Calculated properties

Calculations on Ta-substituted SrTiO$_{3}$ perovskite (2 Ta replacing Ti, 1 Sr vacancy, 4-f.u. cell) (stress-free C2 structure, lowest-energy arrangement identified) with DFT-PBEsol (remark: not checked against measurements) yield a frequency of the lowest optical mode at Γ in the 19-atom cell without LO-TO splitting of 28 1/cm and a highest long-wavelength optical phonon frequency (19-atom cell, no longitudinal-transverse splitting) of 888 1/cm.
With DFT-PBEsol, we obtain for perovskite CaHfO3 ((001) film at -2% biaxial strain, space group P21/m) (remark: not checked against measurements) a frequency of the lowest optical mode at Γ in the 20-atom cell without LO-TO splitting of 80 1/cm and a highest long-wavelength optical phonon frequency (20-atom cell, no longitudinal-transverse splitting) of 816 1/cm.
Calculations on perovskite SrTiO3 with 2 La for Sr and 1 Sr vacancy in 4 formula units (lowest arrangement found, stress-free, space group Amm2) with DFT-PBEsol (remark: not checked against measurements) yield a frequency of the lowest optical mode at Γ in the 19-atom cell without LO-TO splitting of 35 1/cm and a highest long-wavelength optical phonon frequency (19-atom cell, no longitudinal-transverse splitting) of 825 1/cm.
Calculations on rutile TiO2 with 1 Er for Ti and 1 Ta for Ti in 8 formula units (lowest arrangement found, stress-free, space group Cm) with DFT-PBEsol (remark: not checked against measurements) yield a frequency of the lowest optical mode at Γ in the 24-atom cell without LO-TO splitting of 19 1/cm and a highest long-wavelength optical phonon frequency (24-atom cell, no longitudinal-transverse splitting) of 831 1/cm.
Calculations on Ca-doped rock-salt MgO (1 Ca replacing Mg in 16 formula units) (stress-free, space group Im-3m) with DFT-PBEsol (remark: not checked against measurements) yield a frequency of the lowest optical mode at Γ in the 32-atom cell without LO-TO splitting of 240 1/cm and a highest long-wavelength optical phonon frequency (32-atom cell, no longitudinal-transverse splitting) of 624 1/cm.
Calculations on perovskite SrTiO3 with 1 Mg for Ti and 2 Ta for Ti in 4 formula units (lowest arrangement found, stress-free, space group P1) with DFT-PBEsol (remark: not checked against measurements) yield a frequency of the lowest optical mode at Γ in the 20-atom cell without LO-TO splitting of 20 1/cm and a highest long-wavelength optical phonon frequency (20-atom cell, no longitudinal-transverse splitting) of 833 1/cm.
With DFT-PBEsol, we obtain for Ba-doped SrTiO$_{3}$ perovskite (1 Ba replacing Sr per 4 f.u.) (epitaxial (111) film, misfit strain 0%, Pm symmetry) (remark: not checked against measurements; for one orientation of the dopants) a frequency of the lowest optical mode at Γ in the 20-atom cell without LO-TO splitting of 36 1/cm and a highest long-wavelength optical phonon frequency (20-atom cell, no longitudinal-transverse splitting) of 814 1/cm.
With DFT-PBEsol, we obtain for rutile TiO2 with 1 Ga for Ti and 1 interstitial H in 8 formula units (lowest arrangement found, stress-free, space group P1) (remark: not checked against measurements) a frequency of the lowest optical mode at Γ in the 25-atom cell without LO-TO splitting of 25 1/cm and a highest long-wavelength optical phonon frequency (25-atom cell, no longitudinal-transverse splitting) of 3225 1/cm.
Calculations on rutile TiO2 with 2 Al for Ti and 1 O vacancy in 8 formula units (lowest arrangement found, (110) film at +1% biaxial strain, space group Cm) with DFT-PBEsol (remark: not checked against measurements) yield a frequency of the lowest optical mode at Γ in the 23-atom cell without LO-TO splitting of 61 1/cm and a highest long-wavelength optical phonon frequency (23-atom cell, no longitudinal-transverse splitting) of 844 1/cm.
With DFT-PBEsol, we obtain for anatase TiO2 with 4 Sc for Ti and 2 O vacancies in 8 formula units (lowest arrangement found, stress-free, space group C2/m) (remark: not checked against measurements; the anatase cell is partly reconstructed) a frequency of the lowest optical mode at Γ in the 22-atom cell without LO-TO splitting of 75 1/cm and a highest long-wavelength optical phonon frequency (22-atom cell, no longitudinal-transverse splitting) of 954 1/cm.
With DFT-PBEsol, we obtain for TiO$_{2}$ (anatase, 16 f.u.) with O partially replaced by 1 N and 1 F (minimum-energy arrangement among those tried, cell and ions relaxed to zero stress, Pmm2) (remark: not checked against measurements) a frequency of the lowest optical mode at Γ in the 48-atom cell without LO-TO splitting of 69 1/cm and a highest long-wavelength optical phonon frequency (48-atom cell, no longitudinal-transverse splitting) of 957 1/cm.
Calculations on Ruddlesden-Popper-type Sr$_{4}$Ti$_{3}$O$_{10}$ with hafnium substituting for 1 of the titanium atoms in 2 formula units (relaxed to zero stress, C2/m symmetry) with DFT-PBEsol (remark: not checked against measurements) yield a frequency of the lowest optical mode at Γ in the 34-atom cell without LO-TO splitting of 31 1/cm and a highest long-wavelength optical phonon frequency (34-atom cell, no longitudinal-transverse splitting) of 826 1/cm.
With DFT-PBEsol, we obtain for Hf-site co-substituted SrHfO$_{3}$ perovskite (1 Al + 1 Ta, 8-f.u. cell) (lowest-energy configuration found, relaxed to zero stress, space group P$\bar{1}$) (remark: not checked against measurements) a frequency of the lowest optical mode at Γ in the 40-atom cell without LO-TO splitting of 35 1/cm and a highest long-wavelength optical phonon frequency (40-atom cell, no longitudinal-transverse splitting) of 841 1/cm.
Calculations on Gd-doped rutile TiO$_{2}$ with 2 Gd replacing Ti and 1 O vacancy per 12 formula units (stress-free P1 structure, lowest-energy arrangement identified) with DFT-PBEsol (remark: not checked against measurements; the rutile cell is partly reconstructed; the rutile cell can't hold a distortion that may lower it) yield a frequency of the lowest optical mode at Γ in the 35-atom cell without LO-TO splitting of 40 1/cm and a highest long-wavelength optical phonon frequency (35-atom cell, no longitudinal-transverse splitting) of 827 1/cm.
With DFT-PBEsol, we obtain for Ruddlesden-Popper Sr4Ti3O10 ((001) film clamped to the lattice of SrVO3, space group Cmce) (remark: not checked against measurements) a frequency of the lowest optical mode at Γ in the 34-atom cell without LO-TO splitting of 73 1/cm and a highest long-wavelength optical phonon frequency (34-atom cell, no longitudinal-transverse splitting) of 855 1/cm.
Calculations on a perovskite superlattice with SrTiO$_{3}$ and BaTiO$_{3}$ layered parallel to the (001) plane (2 and 2 cation planes in turn, stress-free, space group Cm) with DFT-PBEsol (remark: not checked against measurements; its symmetry isn't settled) yield a frequency of the lowest optical mode at Γ in the 40-atom cell without LO-TO splitting of 25 1/cm and a highest long-wavelength optical phonon frequency (40-atom cell, no longitudinal-transverse splitting) of 813 1/cm.
Calculations on rutile-type TiO$_{2}$ with 7 Sn substituted for Ti per 8 formula units (one quasi-random cell, stress-free, space group Immm) with DFT-PBEsol (remark: not checked against measurements) yield a frequency of the lowest optical mode at Γ in the 24-atom cell without LO-TO splitting of 92 1/cm and a highest long-wavelength optical phonon frequency (24-atom cell, no longitudinal-transverse splitting) of 741 1/cm.
Calculations on Be-doped rock-salt MgO (2 Be replacing Mg in 16 formula units) (single SQS, (111) film coherently strained to NbN, space group P1) with DFT-PBEsol (remark: not checked against measurements) yield a frequency of the lowest optical mode at Γ in the 32-atom cell without LO-TO splitting of 154 1/cm and a highest long-wavelength optical phonon frequency (32-atom cell, no longitudinal-transverse splitting) of 876 1/cm.
Calculations on anatase-structured TiO$_{2}$ (epitaxial (001) film, 0% in-plane biaxial strain, I41/amd symmetry) with DFT-PBEsol (remark: not checked against measurements) yield a frequency of the lowest optical mode at Γ in the 24-atom cell without LO-TO splitting of 70 1/cm and a highest long-wavelength optical phonon frequency (24-atom cell, no longitudinal-transverse splitting) of 807 1/cm.
Calculations on a perovskite superlattice with SrTiO$_{3}$ and SrZrO$_{3}$ layered parallel to the (111) plane (3/1 cation-plane stacking, zero stress, P$\bar{1}$ symmetry) with DFT-PBEsol (remark: not checked against measurements) yield a frequency of the lowest optical mode at Γ in the 40-atom cell without LO-TO splitting of 33 1/cm and a highest long-wavelength optical phonon frequency (40-atom cell, no longitudinal-transverse splitting) of 826 1/cm.
With DFT-PBEsol, we obtain for anatase-phase TiO$_{2}$ with 4 Al substituted for Ti and 2 O atoms removed in a cell of 12 formula units (space group P1, single quasi-random configuration, relaxed stress-free cell) (remark: not checked against measurements) a frequency of the lowest optical mode at Γ in the 34-atom cell without LO-TO splitting of 100 1/cm and a highest long-wavelength optical phonon frequency (34-atom cell, no longitudinal-transverse splitting) of 988 1/cm.
With DFT-PBEsol, we obtain for Al-doped rutile TiO$_{2}$ with 2 Al replacing Ti and 1 O vacancy per 8 formula units (lowest arrangement found, (110) film strained 50% of the way to the lattice of IrO2, space group Cm) (remark: not checked against measurements) a frequency of the lowest optical mode at Γ in the 23-atom cell without LO-TO splitting of 59 1/cm and a highest long-wavelength optical phonon frequency (23-atom cell, no longitudinal-transverse splitting) of 841 1/cm.
Calculations on perovskite LaScO3 ((111) film at +2% biaxial strain, space group P21/c) with DFT-PBEsol (remark: not checked against measurements) yield a frequency of the lowest optical mode at Γ in the 20-atom cell without LO-TO splitting of 88 1/cm and a highest long-wavelength optical phonon frequency (20-atom cell, no longitudinal-transverse splitting) of 640 1/cm.
Calculations on r-TiO$_{2}$ (rutile phase) (P42nm phase, (100) film under 25% of the coherent epitaxial strain for IrO$_{2}$) with DFT-PBEsol (remark: not checked against measurements) yield a frequency of the lowest optical mode at Γ in the 24-atom cell without LO-TO splitting of 42 1/cm and a highest long-wavelength optical phonon frequency (24-atom cell, no longitudinal-transverse splitting) of 800 1/cm.
With DFT-PBEsol, we obtain for anatase TiO2 with 1 Be for Ti and 1 O vacancy in 16 formula units (lowest arrangement found, stress-free, space group P1) (remark: not checked against measurements) a frequency of the lowest optical mode at Γ in the 47-atom cell without LO-TO splitting of 70 1/cm and a highest long-wavelength optical phonon frequency (47-atom cell, no longitudinal-transverse splitting) of 936 1/cm.
With DFT-PBEsol, we obtain for Be-doped rutile TiO$_{2}$ with 1 Be replacing Ti and 1 O vacancy per 8 formula units (stress-free P1 structure, lowest-energy arrangement identified) (remark: not checked against measurements) a frequency of the lowest optical mode at Γ in the 23-atom cell without LO-TO splitting of 99 1/cm and a highest long-wavelength optical phonon frequency (23-atom cell, no longitudinal-transverse splitting) of 942 1/cm.
Calculations on anatase TiO2 with 2 Ge for Ti in 8 formula units (one quasi-random cell, stress-free, space group C2/m) with DFT-PBEsol (remark: not checked against measurements) yield a frequency of the lowest optical mode at Γ in the 24-atom cell without LO-TO splitting of 67 1/cm and a highest long-wavelength optical phonon frequency (24-atom cell, no longitudinal-transverse splitting) of 810 1/cm.
With DFT-PBEsol, we obtain for a perovskite cell of 8 SrTiO$_{3}$ units with co-substitution of 3 Sr by La and 3 Ti by Al (space group P1, single quasi-random configuration, relaxed stress-free cell) (remark: not checked against measurements) a frequency of the lowest optical mode at Γ in the 40-atom cell without LO-TO splitting of 38 1/cm and a highest long-wavelength optical phonon frequency (40-atom cell, no longitudinal-transverse splitting) of 808 1/cm.
Calculations on CaTiO$_{3}$ with the perovskite structure ((001) film at +2% biaxial strain, space group Pmn21) with DFT-PBEsol (remark: not checked against measurements) yield a frequency of the lowest optical mode at Γ in the 20-atom cell without LO-TO splitting of 119 1/cm and a highest long-wavelength optical phonon frequency (20-atom cell, no longitudinal-transverse splitting) of 789 1/cm.
Calculations on anatase TiO2 with 1 Zn for Ti and 2 Sb for Ti in 8 formula units (lowest arrangement found, stress-free, space group P2) with DFT-PBEsol (remark: not checked against measurements) yield a frequency of the lowest optical mode at Γ in the 24-atom cell without LO-TO splitting of 62 1/cm and a highest long-wavelength optical phonon frequency (24-atom cell, no longitudinal-transverse splitting) of 824 1/cm.
With DFT-PBEsol, we obtain for a TiO$_{2}$/ZrO$_{2}$ superlattice (anatase structure, (001) orientation) (stacking: 3/1 cation planes, applied stress: none, space group: C2) (remark: not checked against measurements) a frequency of the lowest optical mode at Γ in the 24-atom cell without LO-TO splitting of 31 1/cm and a highest long-wavelength optical phonon frequency (24-atom cell, no longitudinal-transverse splitting) of 844 1/cm.
Calculations on perovskite SrTiO3 with 1 Hf for Ti in 4 formula units ((110) film at 0% biaxial strain, space group P1) with DFT-PBEsol (remark: not checked against measurements; for one orientation of the dopants) yield a frequency of the lowest optical mode at Γ in the 20-atom cell without LO-TO splitting of 32 1/cm and a highest long-wavelength optical phonon frequency (20-atom cell, no longitudinal-transverse splitting) of 833 1/cm.